orthorhombic Au5Ag6Sn(001) surface (space group Immm), slab thickness = 18.4 Å by HSE12s → computed energy band gap 0.0 eV
orthorhombic YSeF (space group Pnma), phosphorus atom occupying a selenium lattice site, 1 out of 8 by WC (remark: doubtful: the moment doesn't fit the electron count, so bands are partly filled on this k-mesh) → total magnetization of the cell 0.778 μB, maximum local spin moment 0.484 μB
orthorhombic V3Ru(001) surface (space group Cmcm), slab thickness = 4.2 Å by r²SCAN → computed energy band gap 0.0 eV
monoclinic Tl2InN3O6 (space group C2) by PBEsol → bulk modulus B 24 GPa